{"formula": "(001)-oriented TiLaO₃ surface", "sg": "C2/m", "case": "11.7 Å thin film", "xc": "r2SCAN", "electron affinity χ [eV]": 2.53}
{"formula": "Bi₂MgCaCs₂", "sg": "P4̄m2", "xc": "PBEsol", "theoretical E_gap [eV]": 0.70}
{"formula": "(311)-oriented fluorite CaF₂ surface", "case": "6.5 Å thin film", "measured": "CaF2 (Fm-3m): surface energy = 0.45 J/m² (experimental)", "xc": "HSEsol", "remark": "doubtful: it includes the strain energy of another functional's geometry", "specific surface energy [J/m2]": 0.92}
{"formula": "AlCo₂Si₂", "sg": "P3̄m1", "case": "Zr(Al) center, 1 of 9 replaced", "xc": "optB88-vdW", "N(E) within ~0.4 eV of E_F [states/eV per atom]": 0.318}
{"formula": "MoTiSi₂C₄", "sg": "P3m1", "case": "V(Si)⁰ center (site 2 of 2), pure-element reservoirs, 32-atom supercell", "xc": "LDA", "remark": "doubtful: it includes the strain energy of another functional's geometry", "defect formation enthalpy ΔH_f [eV]": 4.36}
{"formula": "GaNi₂Y₂", "sg": "Immm", "case": "Fe(Ni) center, 1 of 12 replaced", "xc": "PBEsol", "remark": "doubtful", "net spin magnetisation per cell [μ_B]": 1.024}
{"formula": "CaMnCl6", "sg": "C2", "xc": "rVV10", "enthalpy of formation [eV atom⁻¹]": -1.64}
{"formula": "Ni₃Co₅B₄", "sg": "Amm2", "xc": "optPBE-vdW", "N(E) within ~0.4 eV of E_F [states/eV per atom]": 0.969, "spin polarization around the Fermi energy [%]": -32.80, "maximum local spin moment [μ_B]": 0.890}
{"formula": "CoSc₇Cl₁₂", "sg": "R3̄", "case": "Clᵢ⁰ center, periodic cell with 40 atoms", "xc": "PBEsol", "remark": "doubtful", "net spin magnetisation per cell [μ_B]": 0.282, "maximum local spin moment [μ_B]": 0.013}
{"formula": "MoW3O6", "sg": "R3", "xc": "HSE06", "remark": "doubtful: it includes the strain energy of another functional's geometry", "ΔH_mix relative to Mo₂O₃ (R3̄c) and W₂O₃ (R3̄c) [meV per atom]": -8.474}
{"formula": "Sn₂Si₅C₆Ge", "sg": "Cm", "case": "Ga(Si) center (site 2 of 5), 10% Ga substitution", "xc": "PBEsol", "N(E) within ~0.4 eV of E_F [states/eV per atom]": 0.051}
{"formula": "HfPt₃La₂Ge₄", "sg": "C222", "case": "As(Ge) center (site 1 of 3), 1 of 12 replaced", "xc": "r2SCAN", "substitution energy [eV]": 0.10}
{"formula": "TaZr₂S₆", "case": "V(Zr)⁰ center in a sheet, periodic cell with 27 atoms", "xc": "r2SCAN+SOC", "remark": "doubtful", "N(E) within ~0.4 eV of E_F [states/eV per atom]": 0.369}
{"formula": "Pd₃Sc₃Mg₂", "sg": "P6₃/mcm", "case": "Pd(Sc)⁰ center, periodic cell with 32 atoms", "xc": "PBEsol", "N(E) within ~0.4 eV of E_F [states/eV per atom]": 0.696}
{"formula": "(001)-oriented MoYN₃ surface", "sg": "C2/c", "case": "11.5 Å thin film", "xc": "HSE06", "electron affinity χ [eV]": 3.87}
{"formula": "SnCdCu₂S₃Se", "sg": "Cm", "case": "S(Se)⁰ center, pure-element reservoirs, 32-atom supercell", "xc": "PBEsol+D3", "remark": "doubtful: it includes the strain energy of another functional's geometry", "defect formation enthalpy ΔH_f [eV]": -0.31}